Computed values

## Cd2Zn2S3Se (space group P3m1)
TASK results
hole mass (harmonic mean over directions): 0.504 m_e